Computed values

ZnTe, Sb substituting for Zn (SbZn), charge +1, no free-carrier scattering, 1e20 defects/cm³; HSE06 (partly with r²SCAN force constants) + T-matrix and Boltzmann transport (remark: the same calculation in r2SCAN missed its lab check on dopants that give free carriers; the defect's scattering is probably a little low; from a small supercell, whose images affect the defect strongly); average rate of phonon scattering by defects at 0.5 THz: 1.9 ns⁻¹; average rate of phonon scattering by defects at 1 THz: 210 ns⁻¹; average rate of phonon scattering by defects at 1.5 THz: 65 ns⁻¹; average rate of phonon scattering by defects at 2 THz: 39 ns⁻¹
ZnInGaO₄ (space group R3m), H substituting for O (HO), ordered model, (1 Ga + 3 Zn)-coordinated O site, charge +1, no free-carrier scattering, 1e20 defects/cm³; HSE06 (partly with r²SCAN force constants) + T-matrix and Boltzmann transport (remark: the same calculation in r2SCAN missed its lab check on dopants that give free carriers; the defect's scattering is probably a little low; the real, disordered material conducts heat much less well); average rate of phonon scattering by defects at 0.5 THz: 0.010 ns⁻¹; average rate of phonon scattering by defects at 1 THz: 0.21 ns⁻¹
wurtzite AlN (space group P63mc), interstitial Pt, neutral, 1e20 defects/cm³; r²SCAN + T-matrix and Boltzmann transport (remark: this method missed its lab check); average rate of phonon scattering by defects at 2 THz: 37 ns⁻¹; average rate of phonon scattering by defects at 3 THz: 150 ns⁻¹; average rate of phonon scattering by defects at 4 THz: 210 ns⁻¹; average rate of phonon scattering by defects at 6 THz: 160 ns⁻¹; average rate of phonon scattering by defects at 8 THz: 170 ns⁻¹; average rate of phonon scattering by defects at 12 THz: 210 ns⁻¹
zinc-blende Ge₀.₅Si₀.₅, Ir substituting for Ge (IrGe), ordered model, neutral, 1 unpaired electron, 1e20 defects/cm³; PBEsol (partly with r²SCAN force constants) + T-matrix and Boltzmann transport (remark: the same calculation in r2SCAN missed its lab check; leaves out scattering by the defect's spin or reorientation; from a small supercell, whose images affect the defect strongly; the real, disordered material conducts heat much less well); average rate of phonon scattering by defects at 0.5 THz: 0.16 ns⁻¹; average rate of phonon scattering by defects at 1 THz: 4.1 ns⁻¹; average rate of phonon scattering by defects at 1.5 THz: 110 ns⁻¹; average rate of phonon scattering by defects at 2 THz: 160 ns⁻¹; average rate of phonon scattering by defects at 3 THz: 74 ns⁻¹; average rate of phonon scattering by defects at 4 THz: 67 ns⁻¹